First-principles data

Calculations on Mg-substituted h-BN monolayer with an adjacent V_N, Mg on the B sublattice, free-standing with hybrid DFT (HSE06) (remark: depends on the cell's size; not checked against measurements) yield a formation energy when neutral (from hcp Mg, α-B and N2 gas) of 8.19 eV.